DFT results

When oxygen-vacancy–fluorine complex near the interface of an amorphous La2O3 film on amorphous SiO2 (6.1 Å from interface 1 on the amorphous La2O3 side) is calculated with DFT-HSE06 (remark: one site in one model; a nearby site is lower; a lower state of another sort isn't counted; a lower structure may be missing; includes a wider rearrangement of the stack; not checked against measurements), the binding energy (positive if bound) relative to interstitial F 5.2 Å into the amorphous La2O3 (Fermi level at mid-gap of amorphous La2O3) is 1.08 eV.